Computed values

## Pm2Ac3AsS3 (P3m1)
r2SCAN+rVV10 results
remark: 4f moments left out; the magnetic order is undecided
magnetization M: 0.15 Bohr magnetons per atom